formula	system	theory	remark	result
Ti_5/m-HfO2(-111) (clean surface)	minimum-energy configuration found, non-reacted with the surface	rev-vdW-DF2	the same calculation in r2SCAN+rVV10 missed its lab check; rests on an intact structure that is metastable against reacting with the surface	binding energy per atom against isolated adatoms (positive if bound) 1.25 eV; energy to detach one atom as an isolated adatom 1.45 eV; energy to split into adsorbed clusters of 3 and 2 atoms 1.79 eV
Au5 cluster adsorbed on clean RuO2(110)	minimum-energy configuration found, non-reacted with the surface	RPBE	the same calculation in r2SCAN+rVV10 missed its lab check; the slab's magnetism may be an artefact	binding energy per atom against isolated adatoms (positive if bound) 0.73 eV; energy to detach one atom as an isolated adatom 0.98 eV; energy per atom relative to the bulk metal 0.58 eV; binding energy per atom against free atoms (positive if bound) 1.87 eV; energy to split into adsorbed clusters of 3 and 2 atoms 0.14 eV
5-atom tin cluster supported on β-Si3N4(10-10) bearing 4.5 NH2 and 4.5 NH per square nanometre	minimum-energy configuration found, non-reacted with the surface	DFT-PBEsol	the same calculation in r2SCAN+rVV10 missed its lab check; may include a change of the surface itself	binding energy per atom against isolated adatoms (positive if bound) 1.60 eV; energy to detach one atom as an isolated adatom 2.28 eV
a 4-atom Ni cluster on α-cristobalite SiO2(101) with 2.4 OSiMe3 and 2.4 OH per nm²	lowest form found, unreacted with the surface	r2SCAN+rVV10	this method missed its lab check; may include a change of the surface itself; an atom lies within the surface; rests on an intact structure that is metastable against reacting with the surface	binding energy per atom against isolated adatoms (positive if bound) 1.00 eV; energy to detach one atom as an isolated adatom 1.58 eV; energy per atom relative to the bulk metal 2.31 eV; binding energy per atom against free atoms (positive if bound) 2.54 eV; energy to split into adsorbed clusters of 2 and 2 atoms 2.64 eV
6-atom Co cluster on the clean buckled-dimer Si(100)-p(2×2) surface	minimum-energy configuration found, non-reacted with the surface	HSE06+D3(BJ)//r2SCAN+rVV10	the same calculation in r2SCAN+rVV10 missed its lab check; an atom lies within the surface; the intact adatom is only metastable; a larger cell may hold a lower, longer shape; rests on an intact structure that is metastable against reacting with the surface; its magnetic state differs between methods	binding energy per atom against isolated adatoms (positive if bound) 1.05 eV
a 3-atom Bi cluster on monolayer 1T-PtSe2	lowest form found, unreacted with the surface	DFT-PBEsol	the same calculation in r2SCAN+rVV10 missed its lab check	binding energy per atom against isolated adatoms (positive if bound) 1.33 eV; energy to detach one atom as an isolated adatom 2.00 eV; binding energy per atom against free atoms (positive if bound) 2.21 eV
adsorbed Ir cluster of 3 atoms on fluorinated alpha-Al2O3 (0001) having 15.3 F/nm² in bridging positions	minimum-energy configuration found, non-reacted with the surface	rev-vdW-DF2	the same calculation in r2SCAN+rVV10 missed its lab check	binding energy per atom against isolated adatoms (positive if bound) 2.97 eV; energy to detach one atom as an isolated adatom 4.07 eV; energy per atom relative to the bulk metal 4.57 eV; binding energy per atom against free atoms (positive if bound) 3.14 eV
6-atom Re cluster on θ-TaN(0001) terminated by one monolayer of NH in the next N positions	minimum-energy configuration found, non-reacted with the surface	DFT-PBEsol	the same calculation in r2SCAN+rVV10 missed its lab check; rests on an intact structure that is metastable against reacting with the surface; an idealized termination	binding energy per atom against isolated adatoms (positive if bound) 1.60 eV; energy to detach one atom as an isolated adatom 2.84 eV; energy per atom relative to the bulk metal 3.11 eV; binding energy per atom against free atoms (positive if bound) 5.68 eV; energy to split into adsorbed clusters of 4 and 2 atoms 3.48 eV; energy to split into adsorbed clusters of 3 and 3 atoms 1.26 eV
a 3-atom Mg cluster on Ag(111)	lowest form found, unreacted with the surface	r2SCAN+rVV10	this method missed its lab check	binding energy per atom against isolated adatoms (positive if bound) 0.14 eV; energy to detach one atom as an isolated adatom 0.34 eV; energy per atom relative to the bulk metal 0.14 eV; binding energy per atom against free atoms (positive if bound) 1.67 eV